First-principles data

1. orthorhombic Ag2CdGeS4 [Pmn2_1], substitutional beryllium impurity at the germanium site (Be_Ge), 1/4 substitution: r²SCAN+rVV10 (remark: doubtful: the moment doesn't fit the electron count, so bands are partly filled on this k-mesh) calculated widest gap near the Fermi level 1.053 eV, calculated gap between filled and empty levels 0.000 eV; vs measured: undoped Ag2CdGeS4 (orthorhombic): band gap 2.32 eV
2. cubic cesium tantalum bromide (Cs2TaBr6) [Fm-3m], neutral vacancy on the tantalum sublattice (V_Ta), supercell size: 36 atoms, reference: pure elements: PBEsol formation energy 3.5 eV